DFT results

compound & symmetry & case & theory & result \\
\hline
CdSe & P63/mmc & - & LDA+SOC & density of states within about 0.2 eV of the Fermi level 0.083 states/eV per atom \\
LiTaRuSi & F-43m & - & GW (G0W0@r2SCAN) & computed band gap 0.8 eV \\
CrMnAs2 & Pmn21 & -0.5% biaxial strain in the (100) plane & MACE-MPA-0 (machine-learned potential) & volume 15 Å³/atom \\
La5CoSn & P4/mmm & -3.6% biaxial strain in the (001) plane & DFT (PBEsol) & volume 27 Å³/atom \\